- monoclinic tungsten dioxide: vdW-DF-cx local spin moment on W 0.00 μ_B